DFT results

trigonal ThCu2P2(0001) deposited on hexagonal MoSe2(0001) was studied in r²SCAN+rVV10 with HSE06 band edges, where its valence offset (film less substrate) equals 0.687 eV and its conduction offset (film less substrate) equals -0.365 eV.